Computed values

Crystal; Symmetry; Case; expt.; Theory; Result
rhombohedral NiCoHfSi3; No. 160; at p = 4 GPa; -; r²SCAN; volume strain εV -2.225 %
Al2S2ClBr; Cm; -; -; AFQMC; cohesion energy 4.080 eV atom⁻¹
CdGa3; P4/mmm; -; -; GGA-PBEsol; "elastic stiffness coefficient c13 57.37 GPa; elastic stiffness coefficient c33 63.78 GPa; elastic stiffness coefficient c44 10.00 GPa; VRH Poisson's ratio 0.444; longitudinal sound velocity vl (polycrystalline) 3.117 km/s; polycrystalline shear wave velocity 0.991 km/s"
tetragonal SnCd2GeAs4; No. 121; -; -; GGA-PBEsol; compression modulus 57 GPa
ScGaAl2N4; P3m1; +1% uniaxial strain along [0001], other dimensions held; -; WC; computed band-gap energy 2.83 eV
CsBe4P2As; P4/mmm; -; -; GGA-PBEsol; computed smallest direct gap 0.791 eV
hexagonal InP; No. 194; at p = 2 GPa; -; r²SCAN; "electronic density of states near the Fermi level (within about 0.2 eV) 0.306 states/eV per atom; mean carrier speed at the Fermi energy 6.078 10⁵ m/s"
2H-WSe2; -; +4.5% shear deformation between [11-20] and [0001]; unstrained WSe2 (P63/mmc): band gap 1.2 eV (indirect); GW (G0W0@PBE); computed band-gap energy 1.51 eV
hexagonal TlLaO3; No. 194; lattice fixed to that of LaInO3; -; r2SCAN+D3(BJ); "softest optical mode frequency at q = 0 (negative if unstable) -43.63 cm^-1; average high-frequency dielectric constant 4.839; polarization-averaged long-wavelength refractive index 2.200; birefringence Δn (ne − no) -0.012"
monoclinic TlRb2CsCl4; No. 10; -; -; GGA-PBEsol; "softest optical mode frequency at q = 0 (negative if unstable) 26.03 cm^-1; average high-frequency dielectric constant 2.815; polarization-averaged long-wavelength refractive index 1.678"
tetragonal CaRbH2F; No. 123; -; -; r2SCAN+D4; static dielectric constant κ 10.1
CaNiSn; P4/nmm; -; -; r2SCAN+rVV10; enthalpy of formation -0.50 eV atom⁻¹
orthorhombic Bi2TeO6; No. 68; -; -; HSE; computed smallest direct gap 3.045 eV
rhombohedral CsCP; No. 160; -; -; DFT-LDA; conduction-band effective mass 1.38 m_e
GaAlBAs3; P3m1; -; -; GGA-PBEsol; "Hill-averaged shear modulus GH 50.40 GPa; isotropic Young's modulus in the Voigt–Reuss–Hill (VRH) scheme 125.6 GPa; elastic stiffness coefficient c11 146.7 GPa; elastic stiffness coefficient c12 44.03 GPa; elastic stiffness coefficient c13 42.01 GPa"
trigonal InZnCsF6; No. 149; -; -; HSE; conduction-band effective mass 0.59 m_e